SrSnTi2Se6 (space group P4/mmm) (at a pressure of 4.5 GPa) was studied in DFT (PBEsol) (remark: doubtful), where its density of states within about 0.2 eV of the Fermi level equals 0.360 states/eV per atom.
Sn2CGe (space group P3m1) was studied in DFT-LDA, where its density of states within about 0.2 eV of the Fermi level equals 0.197 states/eV per atom.
MgO2 (space group P42/mnm) was studied in DFT (PBEsol), where its density of states within about 0.2 eV of the Fermi level equals 1.625 states/eV per atom.
Within DFT (PBE), HFeO2 (space group Pmn21) is found to have a density of states within about 0.2 eV of the Fermi level of 0.450 states/eV per atom, a spin polarisation near the Fermi level of -99.90 % and a largest spin moment on one atom of 0.843 μB. Measurements on HFeO2 (α (goethite), Pnma) find an ordered moment of 4 μB (for Fe).
In2GaSb3 (space group P-3m1) was studied in r2SCAN meta-GGA, where its density of states within about 0.2 eV of the Fermi level equals 0.567 states/eV per atom.
Within PBE+D3(BJ), Ga2B2N3P (space group Pmm2) (at a pressure of 6 GPa) is found to have a density of states within about 0.2 eV of the Fermi level of 0.184 states/eV per atom.
Within TPSS, Pt2PAsSe6 (space group Cm) is found to have a density of states within about 0.2 eV of the Fermi level of 0.568 states/eV per atom.
Within DFT (PBEsol), LuDyFe4 (space group F-43m) (biaxially strained by -1.2% in the (001) plane) is found to have a density of states within about 0.2 eV of the Fermi level of 2.050 states/eV per atom, a spin polarisation near the Fermi level of 59.78 %, a largest spin moment on one atom of 4.995 μB, an energy relative to the unstrained cell of 8.588 meV/atom and a mean in-plane stress, positive in tension of -2.468 GPa.
Within r2SCAN meta-GGA, BaCaHg2O4 (space group P4/mmm) is found to have a density of states within about 0.2 eV of the Fermi level of 0.132 states/eV per atom.
Mn2P (space group P-62m) (NSP calculation) was studied in DFT-LDA (remark: doubtful: the average over energy may be far from the value at the Fermi level itself, and can even change the other way), where its density of states within about 0.2 eV of the Fermi level equals 1.059 states/eV per atom.
SrCaNb2O6 (space group P4/mmm) was studied in rSCAN, where its density of states within about 0.2 eV of the Fermi level equals 0.239 states/eV per atom.
VO2 (space group I41/amd) was studied in DFT (PBE), where its density of states within about 0.2 eV of the Fermi level equals 0.671 states/eV per atom, its spin polarisation near the Fermi level equals 99.00 % and its largest spin moment on one atom equals 1.081 μB.
Within DFT (PBE), BaPbNb2O6 (space group P4/mmm) is found to have a density of states within about 0.2 eV of the Fermi level of 0.288 states/eV per atom.
SbBP2 (space group R3m) was studied in RPBE, where its density of states within about 0.2 eV of the Fermi level equals 0.295 states/eV per atom and its mean Fermi velocity equals 5.426 10⁵ m/s.
Within DFT (PBEsol), Cu2ClBr (space group Amm2) (remark: doubtful) is found to have a density of states within about 0.2 eV of the Fermi level of 0.021 states/eV per atom.
CeAg2Ga2 (space group I4/mmm) (in the CeIr2Ga2 lattice) was studied in DFT-LDA (remark: doubtful), where its density of states within about 0.2 eV of the Fermi level equals 1.224 states/eV per atom and its spin polarisation near the Fermi level equals 39.11 %.